First-principles data

We ran ωB97M-V/SMD//B3LYP-D4 on the second intermediate in the aqueous cleavage of the Si-O bond of Si(OH)2F-OSi(OH)3 (a cluster model of SiO2) by acetic acid (3 further explicit waters, etchant at 1 mol/L, associative path; at this point: adduct) and found that its Wiberg bond index (WBI) for the Si-O bond to the departing group is 0.39, its IAO atomic charge at the Si centre is 1.94 e and its leaving O atom charge (IAO) is -0.86 e.

When Ti substituting for one Ru atom in the outermost plane of stepped Ru(10-15) is calculated with rev-vdW-DF2, the vertical position of Ti above the clean surface's outermost atoms is 0.03 Å, the distance of Ti from the ideal lattice position is 0.15 Å, the nearest-neighbor Ti–Ru distance is 2.55 Å, the net charge on titanium (Bader partitioning) is 1.15 e and the greatest distance moved by a host atom is 0.05 Å.

We ran harmonic transition-state theory on r2SCAN+rVV10//rev-vdW-DF2 on the reaction SiH3CH2CHCH2* → SiH2CH2CHCH2* + H* on Si-terminated CoSi2(111) (remark: the same calculation in rev-vdW-DF2 missed its lab check on barriers) and found that its decadic logarithm of the forward rate coefficient in s⁻¹ at 200 °C is 7.7, its decadic logarithm of the forward rate coefficient in s⁻¹ at 300 °C is 8.4, its decadic logarithm of the forward rate coefficient in s⁻¹ at 400 °C is 8.9, its log10 of the backward rate constant in site⁻¹ s⁻¹ at 300 °C and unit coverages is -2.1 and its log10 of the reactive sticking probability at 300 °C is -1.3.

We ran one-shot HSE06 on r2SCAN+rVV10 orbitals and geometries on a free-standing (110) film of 12 cation layers cut from anatase (I41/amd) TiO2 (with 1 H2O taken up on each face per 25 Å² cell) (remark: not checked against measurements; sensitive to the arrangement of H; the k-mesh can miss a band edge) and found that its ionisation potential averaged over the two faces is 8.48 eV.